Within r2SCAN+rVV10, I-42m Cu2CdSiTe4(110) on Cmc21 Al4CO4(010) is found to have a W<sub>sep</sub> of 0.978 J/m², a closest atomic contact across the interface of 1.70 Å and an interface dipole barrier of -0.0478 eV.

Within r2SCAN+rVV10, hexagonal Dy(0001) on top of TiSi<sub>2</sub>(010) (Fddd), coincidence cell 2 is found to have a W<sub>sep</sub> of 2.93 J/m², a closest atomic contact across the interface of 2.73 Å and a work function of Dy minus that of TiSi<sub>2</sub> of -1.05 eV.

monoclinic SrSiO<sub>3</sub>(10-1) on top of cubic RbBr(100) was studied in r2SCAN+rVV10, where its W<sub>sep</sub> equals 0.582 J/m², its closest atomic contact across the interface equals 2.65 Å and its interface dipole barrier equals 1.33 eV.

rhombohedral LaCuO<sub>2</sub>(01-12) on top of cubic RbF(100) was studied in r2SCAN+rVV10, where its W<sub>sep</sub> equals 0.581 J/m², its closest atomic contact across the interface equals 2.62 Å and its interface dipole barrier equals 2.02 eV.